Computed values

monoclinic HfO2 (P21/c), F_O-S_O pair by HSE06 (remark: F_O–S_O(+5) may not be converged; a level of F_O–S_O may be missing) => binding energy Eb (energy released on pairing) for (F_O–S_O)••••• formed from F_O• + S_O•••• -0.59 eV
wurtzite GaN (P63mc), C on N's site next to Cd on Ga's site by HSE06 (remark: C_N–Cd_Ga(+4) may not be converged; the host may rearrange around C_N(+3)) => binding energy Eb (energy released on pairing) for EF at the VBM 4.56 eV
4H-SiC (P63mc), S_C-O_i pair by HSE06 (remark: S_C–O_i(+2) is lower with its parts further apart) => binding energy Eb (energy released on pairing) for EF at the VBM -0.45 eV
beta-Ga2O3, Li_Ga-V_O pair by HSE06 => binding energy Eb (energy released on pairing) for Fermi level at the host's own trapped hole's level 0.34 eV, binding energy Eb (energy released on pairing) for EF at midgap 2.52 eV, binding energy Eb (energy released on pairing) for EF at the CBM 0.90 eV, binding energy Eb (energy released on pairing) for neutral defects 5.07 eV